Calculated properties

single rhodium adatom at the B-type step edge, with its triangular microfacet, on ruthenium (0001) by RPBE (remark: the same calculation in r2SCAN+rVV10 missed its lab check on metal adatoms) => adsorption energy at the step's foot, from the free atom (negative if bound) -4.916 eV
isolated Ru adatom at a close-packed step edge of Cu(100) by r²SCAN+rVV10 (remark: this method missed its lab check on metal adatoms; the adatom is metastable, as it's lower once it enters or rearranges the surface) => adsorption energy at the step's foot, from the free atom (negative if bound) -4.467 eV